## CsO6SbTe (P312)
PBEsol results
B_0: 52 GPa

## Cs2Zn2AsSb (P-6m2)
PET-OMat-S (machine-learned potential) results
B_0: 24 GPa

## MgCuAl (I4mm)
HSE12s results
B_0: 71 GPa

## cubic perovskite cesium magnesium chloride
B3PW91 results
B_0: 32 GPa